CaV2As2 (P-3m1), +0.75% biaxial strain in the (0001) plane; LDA; electronic density of states near the Fermi level (within about 0.2 eV): 0.465 states/eV per atom; energy relative to the unstrained structure: 1.384 meV/atom; average in-plane stress (tensile positive): 1.530 GPa
rock-salt ZrN (Fm-3m); GGA-PBEsol; electronic density of states near the Fermi level (within about 0.2 eV): 0.326 states/eV per atom
Sn₂AsBr (Amm2, #38), P = 1.5 GPa; r²SCAN (remark: doubtful); electronic density of states near the Fermi level (within about 0.2 eV): 0.092 states/eV per atom
Mg-Ir compound Mg₃Ir (P6₃/mmc, #194), under biaxial strain of +1.5% in the (0001) plane; r²SCAN; electronic density of states near the Fermi level (within about 0.2 eV): 0.319 states/eV per atom
SrGeCO (P3m1); GGA-PBE; electronic density of states near the Fermi level (within about 0.2 eV): 0.994 states/eV per atom; avg. Fermi velocity v_F: 1.977 10⁵ m/s
CuGaS₂ (copper gallium sulfide) (P3m1, #156), under biaxial strain of -4.5% in the (0001) plane; GGA-PBE (remark: doubtful); electronic density of states near the Fermi level (within about 0.2 eV): 0.094 states/eV per atom; energy relative to the unstrained structure: 36.28 meV/atom
Mg₂YSbO₂ (I4/mmm, #139), P = 4 GPa; GGA-PBEsol; electronic density of states near the Fermi level (within about 0.2 eV): 0.025 states/eV per atom
VPtTe4 (P2/m); PBE+D3(BJ); electronic density of states near the Fermi level (within about 0.2 eV): 0.581 states/eV per atom; degree of spin polarisation around E_F: 45.73 %; maximum local spin moment: 1.543 μ_B